| crystal | system | theory | remark | ν_anh (Morse estimate) [cm⁻¹] |
|---|---|---|---|---|
| hydroxylated (-111)-oriented monoclinic HfO2 surface with 2.3 × 10¹⁴ terminal and 2.3 × 10¹⁴ bridging OH per cm² | band of the O-H stretch of hydrogen-bonded OH bonded to two Hf (one mode per cell) at the reacting site after the step O-H* + HfCl4 → O-HfCl3* + HCl, simulation cell of 1.3 nm² | r2SCAN+rVV10 | such values missed their lab check in r2SCAN+rVV10; the product may have lower forms; rough for a hydrogen-bonded group | 2747 |
| amorphous SiO2 with 4.1 OH/nm² | band of the O-H stretch of hydrogen-bonded OH bonded to Si (the highest in wavenumber of 3 such; one mode per cell) at the reacting site before the step O-H* + SiMe3Cl → O-SiMe3* + HCl, simulation cell of 1.5 nm² | r2SCAN+rVV10 | such values missed their lab check in r2SCAN+rVV10; one small patch, and a learned potential made the glass; rough for a hydrogen-bonded group | 3467 |
| β-phase Si3N4 (0001) surface with areal densities of 6.0 NH2/nm² and 6.0 NH/nm² | band of the symmetric N-H stretch of hydrogen-bonded NH2 bonded to two Si (one mode per cell) at the reacting site after the step N-MoF5* + NH3 → N-MoF4(NH2)* + HF (earlier: MoF6 binds at N-H and loses F as HF; one surface proton had also moved), simulation cell of 1.5 nm² | r2SCAN+rVV10 | such values missed their lab check in r2SCAN+rVV10; the product may have lower forms; rough for a hydrogen-bonded group | 2927 |
| AlN(10-10) surface with each top-layer Al capped by one NH2 and each top-layer N by one H | band of the N-H stretch of weakly hydrogen-bonded NH bonded to three Al (one mode per cell) at the reacting site before the step N-H* + MoO2Cl2 → N-MoO2Cl* + HCl, simulation cell of 0.9 nm² | r2SCAN+rVV10 | rough for a hydrogen-bonded group | 3122 |